Q: What does optB86b-vdW on r2SCAN geometries give for a Mn-for-Zr substitution in ZrC (space group Fm-3m) (remark: not checked against measurements)?
A: The heat of solution of manganese (references: bulk Mn and bulk Zr) is 3.85 eV.

Task: estimate the r2SCAN+rVV10 result for the ligand transfer O* + PCl3 → O-PCl2* + Cl*, which hands Cl to a top Mg atom (originally bonded to 5 O) on pristine MgO(100) surface (simulation cell with a 1.41 nm² cross-section parallel to the surface) (remark: not checked against measurements).
Answer: E_ads before reaction (negative = bound) -1.59 eV and product energy with respect to the separated reactants -1.10 eV

Task: estimate the r2SCAN result for a Zn atom (neighbours O at 1.95, 1.96 and 2.03 Å; H at 1.68 Å; nearest metal Zn at 2.98 Å; 1.68 Å from the defect) at an O vacancy holding one H (charge +1; as H on metal; the missing O was bonded to 2 In and 2 Zn; nearest metals Zn at 1.9 Å, In at 2.2 Å, In at 2.4 Å, Zn at 2.7 Å and Zn at 3.6 Å) in indium zinc oxide (amorphous, 1 In per 5 Zn) (remark: not checked against measurements; a learned potential made the glass; without the cell's charged background, about 0.2 eV higher per unit of positive charge; with the core hole its sign may differ).
Answer: initial-state ΔBE(Zn 1s) vs. the Zn mean in the defect-free film 0.42 eV and initial-state contribution to the Zn 1s binding energy shift, referenced to the same atom with no defect present 0.60 eV

Q: What does r2SCAN give for the recoil ejection of F from the surface of (111)-oriented Si slab with one Si-H bond per top atom, to which 1.7 HF per nm² is then added (PKA: F with 1 F–Si bond to the surface, depth from topmost atom: 0.10 Å, direction: outward normal, cell: 1.15 nm², temperature: 0 K)?
A: The fluorine–silicon bond length to the surface before the kick is 1.60 Å and the pre-recoil Bader charge Q_B of the F that receives the kick is -0.85 e.

Task: estimate the RPBE result for an individual P atom on the (111) surface of Al (remark: not checked against measurements).
Answer: atomic adsorption energy with respect to the isolated atom (negative means binding) -4.088 eV

Q: What does RPBE//r2SCAN+rVV10 give for the reaction OH* + phenol → OPh* + H2O (surface group's replacement) on hydroxylated wurtzite ZnO(0001), with 5.6 bridging OH per nm² (1.08 nm² cell) (remark: not checked against measurements; the polar slab has an unscreened field; the product isn't quite the equation's)?
A: The reaction energy ΔE, separated reactants → separated products is 0.20 eV, the product-complex energy relative to the separated reactants (products adsorbed, not yet desorbed) is -0.56 eV and the energy needed to release the adsorbed product into the gas phase is 0.76 eV.

Q: What does rev-vdW-DF2 give for the band of the antisymmetric N-H stretch of hydrogen-bonded NH2 bonded to Si (one mode per cell) at the reacting site after the step N-H* + Ru(EtCp)(dmpd) → N-Ru(EtCp)* + Hdmpd (dmpd = 2,4-dimethylpentadienyl) on NH2/NH-terminated β-Si3N4(0001) (6.0 NH2 nm⁻², 6.0 NH nm⁻²) (cell covering 1.5 square nanometres) (remark: not checked against measurements; the product may have lower forms)?
A: The infrared intensity per cell for polarization perpendicular to the surface is 15 km/mol.

Q: What does B3LYP-D4/C-PCM give for the intermediate in the aqueous cleavage of the Si-Si bond of SiF3-SiH2SiH3 (a cluster model of silicon) by HF (3 further explicit waters, etchant at 1 mol/L, associative path; at this point: adduct)?
A: The Si–Si_LG distance (LG: leaving group) is 2.342 Å.

Q: What does r2SCAN+rVV10 give for a neutral Sb atom on Si's site in clean Si(001)-2×1, with its top layer of P (2.36 nm² cell) (remark: a carrier lies partly on the slab's underside; its k-points omit Γ, so the gap may be too wide)?
A: The calculated gap between the slab's highest occupied and lowest unoccupied levels, surface states included, Sb in atomic layer 2 is 0.39 eV, the calculated gap of the thin slab with its surface states (with Sb in the third atomic layer (between the dimer rows)) is 0.09 eV and the calculated gap of the thin slab with its surface states (with Sb in the fourth atomic layer (under a dimer row)) is 0.06 eV.

Task: estimate the DD-PBE0 on HSE06 geometries result for a Zr-for-Si substitution adjacent to a Zr-for-Si substitution in alpha-quartz SiO2 (charge -1, spin 1/2, about C1 symmetry, nucleus: Zr with 4 O at 1.93 to 1.97 Å, part of the defect, 3.06 Å from the atom with the most spin) (remark: hardly checked against measurements for such a metal; a lower, rearranged state exists; the orbital term is left out, and may be large; the isotropic part lacks core polarization).
Answer: anisotropic component (A∥ − A_iso)/2 of the ⁹¹Zr hyperfine tensor -15.3 MHz

Task: estimate the HSE06 result for a single F-for-O substitution in amorphous-phase InGaZnO4 (mean over 3 sites with 2 In + 1 Ga + 1 Zn around the replaced O) (remark: a learned potential made the glass; not checked against measurements; some of the neutral vacancies are shallow in r2SCAN, and may ionise in a larger cell).
Answer: Fermi level, counted upwards from the conduction band minimum, at which the ion takes two electrons and parts into a neutral O vacancy and a distant ion (charge +1) 0.58 eV

Q: What does PBEsol give for interstitial O at the coincidence interface of tetragonal MoSi2(110) with O-terminated α-quartz SiO2(0001) (1 solute per 1.59 nm², 9:7 surface unit cell match, twist angle 19°, SiO2 strain 4.4% and 4%) (remark: not checked against measurements; an idealized interface, with no sites tried inside the SiO2; the partner has distorted)?
A: The minimum segregation energy over all sites, referenced to an interstitial site in bulk MoSi2 (negative = attractive) is -4.54 eV.

Q: What does r2SCAN give for a Si-for-As substitution adjacent to an O-for-As substitution in cubic GaAs (charge 0, Cs symmetry, atom: the defect's Si, with 4 Ga as neighbours)?
A: The largest principal self-force constant with all other atoms frozen is 14.5 eV/Å², the on-site force constant along the intermediate principal axis (all other atoms fixed) is 13.6 eV/Å² and the smallest eigenvalue of the on-site force-constant matrix with all other atoms held fixed is 9.87 eV/Å².

Task: estimate the RPBE//rev-vdW-DF2 result for the reaction Ru(cymene)(chd)* + O* → Ru(cymene)* + cyclo[CH(O)CH2CH2CHCHCH]* on Ru(10-15) precovered with 5.9 O per nm² (1.69 nm² cell, chd: 1,3-cyclohexadiene, cymene: p-cymene) (remark: the barrier may be far too high, as the path may not begin at the reactant's lowest pose; the layer rearranges into a higher form than its reference, and a lower one may exist; the search may have missed a lower arrangement of the layer; a lower path, on which other bonds change too, may exist; the clean surface was searched harder than the layer; an earlier saddle may be higher; the clean surface's cell may differ in width; the clean surface's value is doubtful).
Answer: ΔΔE_TS (covered − clean, each vs. gas phase) 3.29 eV

Q: What does HSE06 give for a Ga vacancy near the interface of SiO2 on the polar faces of GaN (interface 2: N-polar GaN(000-1) against SiO2, site 3.9 Å into GaN with 4 N neighbours) (remark: one site in one model; a metastable level; the defect moves or rebonds away from this site; not converged with the cell's size; an unsure charge correction; this method missed its lab check; includes rebonding)?
A: The ε_vert(+3→+2) − E_VBM(GaN) is 2.30 eV, the Franck-Condon shift in the final state of the +3 → +2 charge transition is 1.10 eV, the ε_vert(+2→+3) − E_VBM(GaN) is 0.07 eV, the Franck-Condon shift in the final state of the +2 → +3 charge transition is 1.14 eV and the mass-weighted displacement ΔQ between charge states +3 and +2 is 4.6 amu^½ Å.

Task: estimate the RPBE//rev-vdW-DF2 result for atomic F adsorbed on Ru/Si-terminated CsCl-type RuSi(110) precovered with 14.4 Ru per nm² (0.97 nm² of surface per periodic cell) (remark: the same calculation in rev-vdW-DF2 missed its lab check on clean surfaces; the surface itself rearranges; the program warned about an electronic state).
Answer: E_ads (negative if bound) -4.35 eV and shift in adsorption energy vs. the clean surface (positive if weaker) -0.04 eV